Simulation summary

| crystal | space group | case | method | remark | result |
|---|---|---|---|---|---|
| Ta-Nb compound TaNb8 | I4/mmm | (1 0 0) surface, thickness t = 4.9 Å | LDA | doubtful: it includes the strain energy of another functional's geometry | γ_surf 2.64 J/m² |
| Hf-Zn compound Hf5Zn | P4/mmm | neutral hafnium vacancy (site 2 of 3), supercell of 24 atoms, under zinc-rich conditions | r2SCAN+D3(BJ)-ATM | doubtful: it includes the strain energy of another functional's geometry | energy of formation 2.48 eV |
| eta-uranium trioxide | - | substitutional phosphorus on the oxygen site (site 1 of 3), 1/24 substitution | GAM | doubtful: it includes the strain energy of another functional's geometry | energy of substitution 4.23 eV |
| CCu4Se7Sn2Zn2 | Cm | middle dopant pair | WC | doubtful: it includes the strain energy of another functional's geometry | pair association energy (negative favors association) 0.128 eV |
| Ni-Rh-Al compound NiRh3Al8 | Pm-3m | - | HSE | - | electronic DOS in a window of about ±0.4 eV centered on the Fermi energy 0.358 states/eV per atom |
| Rh-Ni-Pd compound RhNi3Pd2 | P4/mmm | - | GGA-PBEsol | - | lattice constant a 2.636 Å; unit-cell parameter c 10.75 Å; volumetric mass density 10.93 g/cm^3; average nearest-neighbor distance 2.572 Å; average nearest-neighbor distance around Ni (CN = 12) 2.603 Å |
| wurtzite-stannite CZTS | - | substitutional tellurium on the sulfur site (site 1 of 3), 1/16 substitution | SevenNet-0 (machine-learned potential) | - | energy of substitution 0.77 eV |
| O10SnTi2Zn2Zr | Cm | - | SevenNet-0 (machine-learned potential) | - | B_0 147 GPa |
| Ga6In2SSe7 | Cm | ultrathin sheet, 1-layer-thick film | rVV10 | doubtful | ionization potential (IP) 5.90 eV |
| RuSeTe(0 0 1) | P2_13 | thickness t = 6.2 Å | HSE | - | ionization potential (IP) 5.39 eV |
| Zn2ZrF8 (zinc zirconium fluoride) | C2/m | (0 0 1) surface, thickness t = 8.5 Å | WC | - | ionization potential (IP) 8.20 eV |
| Mg-Au-Bi compound MgAu5Bi | P4/mmm | substitutional silver on the gold site (12-fold site), 1/20 substitution | GGA-PBEsol | - | electronic DOS in a window of about ±0.4 eV centered on the Fermi energy 0.350 states/eV per atom |